Computed values

Crystal  Symmetry  Method  Bulk elastic modulus [GPa]
HfAg2I2Cl4  P2/c, #13  r²SCAN+rVV10  13
ZrCr2C6Te4  P-3m1, #164  r2SCAN meta-GGA  49